crystal  symmetry  case  functional  remark  result
Sr3Ag2Zn2P4  P-3m1  biaxially strained by -2.4% in the (10-10) plane  PET-OMat-S (machine-learned potential)  -  ΔE vs. the undeformed cell 9.482 meV atom⁻¹; direction-averaged in-plane stress σ_ip (positive for tension) -2.877 GPa
CaMgAsO4F  C2/c  -  GGA-PBEsol  -  harmonic mean of the directional hole effective masses 4.478 m0
Sr2CoTaO6  Fm-3m  -  r2SCAN meta-GGA  doubtful: two programs disagree under PBEsol  589 nm reflectivity 20.08 %; absorption index k at 193 nm 1.829
CoNiSi2  P2_1  biaxially strained by +1.2% in the (010) plane  GGA-PBEsol  doubtful: the average over energy may be far from the value at the Fermi level itself, and can even change the other way  DOS near E_F (about ±0.2 eV) 0.407 states/eV per atom